| compound | space group | system | functional | volume [Å³/atom] |
|---|---|---|---|---|
| CdN3 | P21/c | at 12 GPa | HSE06+D3 | 12.4 |
| Co3 Mn5 Nb3 Zn1 | P3m1, #156 | -1.5% uniaxial strain along [0001] | PET-OMat-S (machine-learned potential) | 12.7 |